tetragonal AlTiTa (P4/nmm, no. 129), in the MgTiTa lattice | r2SCAN | average nearest-neighbor distance: 2.908 Å | mean distance d_avg of the 13 nearest atoms from the Al site: 3.118 Å